Calculated properties

When C12H16ClN3O2S [#2] is calculated with r2SCAN+rVV10, the E_form is -0.25 eV/atom.
When BaOs2F12 [P-1] is calculated with r2SCAN+rVV10 shifted to the HSE06 gap, the n (λ = 589 nm, E at 47° to b) is 1.68, the refractive index n at 16° from [100] (λ = 589 nm) is 1.70 and the refractive index (589 nm, 35° from c) is 1.71.
We ran r²SCAN on Rh2TaIn [#139] and found that its absorptive part ε_2 of the interband dielectric function averaged from 800 to 2500 nm is 24.
We ran r2SCAN + spin-orbit coupling on C3H6F3O3SSe2 [#2] and found that its valence-band spin splitting is 0.00 meV, its linear-in-k valence-band spin-splitting parameter is 0.00 eV Å, its spin-orbit-induced spin splitting in the conduction band is 0.00 meV and its conduction band spin splitting parameter α_c is 0.00 eV Å.
We ran r²SCAN on CaCu2In9 [#141] and found that its ε_1 at 633 nm is -28 and its imaginary part of the dielectric constant at a wavelength of 633 nm is 27.
We ran r2SCAN+rVV10 on Ce2PuBr8 [C2/m] and found that its E_form is -2.07 eV/atom.
When platinum(IV) selenide [#166] is calculated with r2SCAN+rVV10, the bulk modulus B is 43 GPa.
We ran r²SCAN on NdCo2B2 [#14] and found that its R(450 nm) is 45 %, its R(550 nm) is 53 %, its R(633 nm) is 57 % and its R(650 nm) is 57 %.
When FrTaF6 [R-3] is calculated with r²SCAN, the energy separation ΔE to the next valence band is 0.00 eV.
When Y3Mg3Ir2Al [#189] is calculated with r²SCAN, the 4d-projected electron count per Y site in the occupied bands is 2.2, the mean energy of the filled yttrium 4d states measured from the Fermi level is -2.30 eV, the 5d-projected electron count per Ir site in the occupied bands is 8.4, the mean energy of the filled iridium 5d states measured from the Fermi level is -2.36 eV, the 3p-projected electron count per Al site in the occupied bands is 3.3 and the mean energy of the filled aluminum 3p states measured from the Fermi level is -2.09 eV.
We ran r2SCAN+U+rVV10 on CaMn3Cl8 [R-3m] and found that its bulk modulus B is 23 GPa.
We ran r2SCAN shifted to the HSE06 gap on K4Mg2SnGe [Amm2] and found that its static refractive index n(0) is 3.40, its ion-clamped dielectric constant is 11.5, its refractive index at 589 nm is 3.46, its long-wavelength Δn is 0.658, its birefringence value (Δn) at λ = 589 nm is 1.517 and its E_onset (direct absorption, α = 1/μm) is 0.79 eV.